Simulation summary

We ran HISS on the N2 interstitial in amorphous In-Zn oxide with a cation ratio of In:Zn = 1:3 (for EF at the CB minimum and a reservoir of N2 gas, at the edge of a void where it settles at charge 0 as undissociated N2, one N having zero metal coordination and its partner attached to Zn at 2.27 Å) (remark: a learned potential made the glass; not checked against measurements; without dispersion; one site in one model) and found that its formation energy in charge state 0 is 1.23 eV. We ran RPBE//rev-vdW-DF2 on Al(C2H5)(EtCp) adsorbed on Al-terminated NiAl(100) (remark: the same calculation in rev-vdW-DF2 missed its lab check; an adsorbate's ring lies on the surface, and has nearly left its metal; some starts fell apart, so it may be short-lived) and found that its formation energy relative to Al(s), CH4(g) and H2(g) is 8.83 eV. We ran rev-vdW-DF2 on CHCCHCC adsorbed on the I-precovered (3.3 nm⁻²), Al/Co-terminated CoAl(110) surface (periodic surface cell of 0.91 square nanometres) (remark: this method missed its lab check on clean surfaces) and found that its reaction energy of formation from gaseous CH4 and gaseous H2 is 6.80 eV and its weakening of adsorption relative to the clean surface (positive if weaker) is 0.83 eV. We ran RPBE//rev-vdW-DF2 on SiI3N(C(CH3)(NCH3))(CH3) adsorbed on Ni/Si-terminated NiSi(010) (axes b < a < c) (remark: the same calculation in rev-vdW-DF2 missed its lab check; a lower, chelated state may have been missed; may include a sideways shift of the top layer, which this method favours) and found that its E_f vs. CH4(g), NH3(g), SiH4(g), HI(g) and H2(g) is 3.18 eV. When adsorbed atomic C on Al-terminated Ni2Al3(10-11) is calculated with optB88-vdW//rev-vdW-DF2 (remark: the same calculation in rev-vdW-DF2 missed its lab check), the reaction energy of formation from gaseous CH4 and gaseous H2 is 0.99 eV. When a neutral Al vacancy in ScAl in Pm-3m, No. 221 is calculated with DFT (r2SCAN) (remark: not checked against measurements), the formation energy referenced to bulk Al is 1.44 eV. We ran optB88-vdW//rev-vdW-DF2 on SiH3SiHSiH3 adsorbed on a CoSi(100) surface terminated by cobalt and silicon and already carrying 1.9 cyclopentadienyl ligands per square nanometer (periodic surface cell of 1.56 square nanometres) (remark: the same calculation in rev-vdW-DF2 missed its lab check on clean surfaces) and found that its reaction energy of formation from gaseous SiH4 and gaseous H2 is -2.80 eV. When Rh(CH2CHCHCH2) adsorbed on the Rh(100) surface is calculated with optB88-vdW//rev-vdW-DF2 (remark: the same calculation in rev-vdW-DF2 missed its lab check), the formation energy relative to Rh(s), CH4(g) and H2(g) is 2.97 eV. When the P_C defect near the polar-face SiO2/4H-SiC interface (1.2 Å into the 4H-SiC from interface 1, the Si face, (0001), of 4H-SiC against SiO2, at a site bonded to 4 Si, Fermi level at the VBM of 4H-SiC, against black P and graphite) is calculated with DFT (r2SCAN) (remark: one site in one model; not checked against measurements), the defect formation energy in charge state +1 is 0.04 eV. We ran r2SCAN+rVV10//rev-vdW-DF2 on atomic H adsorbed on Si-terminated NiSi2(111) precovered with 3.5 CH3 per nm² (1.15 nm² cell) (remark: the same calculation in rev-vdW-DF2 missed its lab check on clean surfaces) and found that its formation energy w.r.t. H2 gas is -0.34 eV and its weakening of adsorption relative to the clean surface (positive if weaker) is 0.07 eV. We ran DFT (r2SCAN) on interstitial hydrogen near the interface of a HfO2/SiO2 stack on Si0.75Ge0.25(001) strained to the Si lattice (0.3 Å into the amorphous SiO2 from interface 4, the lower (001) face of Si0.75Ge0.25 against SiO2, bonded to 1 O at charge +1, bonded to 1 Si at charge -1, Fermi level at the VBM of Si0.75Ge0.25, against H2 molecules) (remark: one site in one model; its depth differs with its charge; not checked against measurements) and found that its defect formation energy in charge state +1 is 0.52 eV. When a Si vacancy near the interface of Si2N2O on Si(001) (5.2 Å into the Si from interface 1, at a site bonded to 4 Si, Fermi level at the VBM of Si, against Si) is calculated with DFT (r2SCAN) (remark: one site in one model; a nearby site is lower; a lower state of another sort isn't counted; not checked against measurements), the defect formation energy in charge state +1 is 3.45 eV, the defect formation energy in charge state -1 is 3.83 eV and the defect formation energy in charge state -2 is 4.74 eV. When interstitial H near the interface of SiO2 on Si(111) (0.8 Å into the amorphous SiO2 from interface 2, bonded to 1 O at charge +1, bonded to 1 Si at charge -1, Fermi level at the VBM of Si, against H2 molecules) is calculated with DFT (r2SCAN) (remark: one site in one model; its rebonding leaves an atom further out short of a bond; not checked against measurements), the defect formation energy in charge state 0 is 1.22 eV. When an O vacancy near the interface of amorphous HfO2 on amorphous In2O3 (3.7 Å into the amorphous In2O3 from interface 1, at a site bonded to 3 In, Fermi level at the VBM of amorphous In2O3, against O2 molecules) is calculated with DFT (r2SCAN) (remark: one site in one model; not checked against measurements), the defect formation energy in charge state +1 is 2.33 eV and the defect formation energy in charge state 0 is 3.25 eV. We ran PBEsol on r2SCAN geometries on a neutral Ir vacancy in IrSi in Pnma, No. 62 (chemical-potential range limited by precipitation of the pure elements or by vacancies forming spontaneously, without other compounds as competing phases) (remark: not checked against measurements) and found that its formation energy under Ir-rich conditions is 1.80 eV and its formation energy under Si-rich conditions is 0.34 eV. We ran RPBE//rev-vdW-DF2 on SiH2I on Si-precovered (8.9 nm⁻²), Si-terminated Mo3Si(110) (periodic surface cell of 1.35 square nanometres) (remark: the same calculation in rev-vdW-DF2 missed its lab check on clean surfaces) and found that its formation energy w.r.t. SiH4(g) + HI(g) + H2(g) is -0.78 eV. When CH3CHI* on F-precovered Ru(0001), 11.8 F nm⁻² (periodic surface cell of 1.02 square nanometres) is calculated with r2SCAN+rVV10//rev-vdW-DF2 (remark: the same calculation in rev-vdW-DF2 missed its lab check on clean surfaces), the formation energy w.r.t. CH4(g) + HI(g) + H2(g) is 1.40 eV and the weakening of adsorption relative to the clean surface (positive if weaker) is -0.53 eV. We ran HISS on interstitial Zn near the interface of amorphous HfO2 on amorphous InGaZn4O7 (1.0 Å into the amorphous InGaZn4O7 from interface 2, bonded to 4 O at charge +2, Fermi level at the VBM of amorphous InGaZn4O7, against hcp Zn) (remark: one site in one model; includes a wider rearrangement of the stack; the defect moves or rebonds away from this site; not converged with the cell's size; a hybrid's energy for a metal is a doubtful reference; not checked against measurements) and found that its defect formation energy in charge state +2 is -7.35 eV. When Mo(N(CH3)2)3 adsorbed on Mo/Si-terminated tetragonal MoSi2(110) is calculated with r2SCAN+rVV10//rev-vdW-DF2 (remark: the same calculation in rev-vdW-DF2 missed its lab check), the E_form using solid Mo and CH4, NH3 and H2 gases as references is 4.10 eV. We ran DFT (r2SCAN) on interstitial carbon near the interface between amorphous SiO2 and the underlying amorphous InGaZnO4 (1.4 Å into the amorphous InGaZnO4 from interface 2, bonded to 1 Ga + 2 O at charge +2, bonded to 2 O + 1 Zn at charge 0, Fermi level at the VBM of amorphous InGaZnO4, against graphite) (remark: one site in one model; includes a wider rearrangement of the stack; the defect moves or rebonds away from this site; not converged with the cell's size; not checked against measurements) and found that its defect formation energy in charge state 0 is 1.91 eV. We ran rev-vdW-DF2 on atomic H adsorbed on Ni-terminated δ-Ni2Si(100) (axes b < a < c) precovered with 2.9 CH2CHCH2 per nm² (1.05 nm² cell) (remark: this method missed its lab check on clean surfaces) and found that its formation energy w.r.t. H2 gas is -0.30 eV and its weakening of adsorption relative to the clean surface (positive if weaker) is -0.03 eV. When N on O's site in amorphous In-Ga oxide (In:Ga = 1:5) (at an O site originally bonded to Ga at 1.86 Å, Ga at 1.89 Å, In at 2.08 Å, Fermi level at the conduction band minimum, against ½N2 and ½O2) is calculated with hybrid DFT (HSE06) (remark: a learned potential made the glass; not checked against measurements, and a related check on crystals missed; one site in one model), the formation energy in charge state -1 is 3.54 eV. When Ga on Hf's site near the interface of amorphous HfO2 on amorphous InGa3Zn2O8 (5.8 Å into the amorphous HfO2 from interface 2, at a site bonded to 7 O, Fermi level at the VBM of amorphous InGa3Zn2O8, against α-Ga and hcp Hf) is calculated with hybrid DFT (HSE06) (remark: one site in one model; a hybrid's energy for a metal is a doubtful reference; not checked against measurements), the defect formation energy in charge state +1 is 5.67 eV and the defect formation energy in charge state 0 is 7.54 eV. When SiHCl2 adsorbed on Si-terminated PtSi(011) (axes b < a < c) precovered with 3.8 CH3 per nm² (1.58 nm² cell) is calculated with optB88-vdW//rev-vdW-DF2 (remark: the same calculation in rev-vdW-DF2 missed its lab check on clean surfaces), the formation energy w.r.t. HCl(g) + SiH4(g) + H2(g) is -2.78 eV and the weakening of adsorption relative to the clean surface (positive if weaker) is -0.06 eV.